Ti2InN MAX phase, crystal structure from r2SCAN | r²SCAN + Boltzmann transport with a constant mean free path (remark: not checked against measurements) | orbital magnetoresistance with the field perpendicular to the current (three-axis average, field × mean free path = 100 T nm): 1.5 % | orbital magnetoresistance with the field perpendicular to the current (three-axis average, field × mean free path = 1000 T nm): 42 % | longitudinal orbital MR (three-axis average, field × mean free path = 100 T nm): 0.48 % | longitudinal orbital MR (three-axis average, field × mean free path = 1000 T nm): 9.1 %
HfBe2 [P6/mmm], r2SCAN structure | LAK + Boltzmann transport with a constant mean free path (remark: not checked against measurements; the lattice has imaginary phonons at 295 K in one or more functionals) | orbital magnetoresistance with the field perpendicular to the current (three-axis average, field × mean free path = 100 T nm): 0.15 % | orbital magnetoresistance with the field perpendicular to the current (three-axis average, field × mean free path = 1000 T nm): 8.0 % | longitudinal orbital MR (three-axis average, field × mean free path = 100 T nm): 0.060 % | longitudinal orbital MR (three-axis average, field × mean free path = 1000 T nm): 2.4 %
Sc3PbC [Pm-3m], r2SCAN structure | r²SCAN with spin–orbit coupling + Boltzmann transport with a constant mean free path (remark: not checked against measurements) | orbital magnetoresistance with the field perpendicular to the current (three-axis average, field × mean free path = 100 T nm): 0.17 % | orbital magnetoresistance with the field perpendicular to the current (three-axis average, field × mean free path = 1000 T nm): 11 % | longitudinal orbital MR (three-axis average, field × mean free path = 100 T nm): 0.031 % | longitudinal orbital MR (three-axis average, field × mean free path = 1000 T nm): 1.1 %
RbAu5 [P6/mmm], crystal structure from r2SCAN | r²SCAN + Boltzmann transport with a constant mean free path (remark: not checked against measurements) | orbital magnetoresistance with the field perpendicular to the current (three-axis average, field × mean free path = 100 T nm): 2.5 % | orbital magnetoresistance with the field perpendicular to the current (three-axis average, field × mean free path = 1000 T nm): 53 % | longitudinal orbital MR (three-axis average, field × mean free path = 100 T nm): 1.2 % | longitudinal orbital MR (three-axis average, field × mean free path = 1000 T nm): 21 %
Ir2ZnB2 [I4/mmm], crystal structure from r2SCAN | r²SCAN + Boltzmann transport with a constant mean free path (remark: not checked against measurements) | orbital magnetoresistance with the field perpendicular to the current (three-axis average, field × mean free path = 100 T nm): 3.4 % | orbital magnetoresistance with the field perpendicular to the current (three-axis average, field × mean free path = 1000 T nm): 97 % | longitudinal orbital MR (three-axis average, field × mean free path = 100 T nm): 1.5 % | longitudinal orbital MR (three-axis average, field × mean free path = 1000 T nm): 18 %
LuNi4P2 [P4_2/mnm], crystal structure from r2SCAN | PBEsol + Boltzmann transport with a constant mean free path (remark: not checked against measurements) | orbital magnetoresistance with the field perpendicular to the current (three-axis average, field × mean free path = 100 T nm): 3.3 % | orbital magnetoresistance with the field perpendicular to the current (three-axis average, field × mean free path = 1000 T nm): 66 % | longitudinal orbital MR (three-axis average, field × mean free path = 100 T nm): 1.7 % | longitudinal orbital MR (three-axis average, field × mean free path = 1000 T nm): 25 %
Mo3CoB3 [Cmcm], r2SCAN-relaxed structure, a < b < c | r²SCAN + Boltzmann transport with a constant mean free path (remark: not checked against measurements) | orbital magnetoresistance with the field perpendicular to the current (three-axis average, field × mean free path = 100 T nm): 3.9 % | orbital magnetoresistance with the field perpendicular to the current (three-axis average, field × mean free path = 1000 T nm): 83 % | longitudinal orbital MR (three-axis average, field × mean free path = 100 T nm): 1.9 % | longitudinal orbital MR (three-axis average, field × mean free path = 1000 T nm): 27 %
La3TiSb5 [P63/mcm], r2SCAN structure | PBEsol + Boltzmann transport with a constant mean free path (remark: not checked against measurements; without dispersion, so weakly bound layers or chains may lie too far apart) | orbital magnetoresistance with the field perpendicular to the current (three-axis average, field × mean free path = 100 T nm): 3.4 % | orbital magnetoresistance with the field perpendicular to the current (three-axis average, field × mean free path = 1000 T nm): 57 % | longitudinal orbital MR (three-axis average, field × mean free path = 100 T nm): 2.3 % | longitudinal orbital MR (three-axis average, field × mean free path = 1000 T nm): 32 %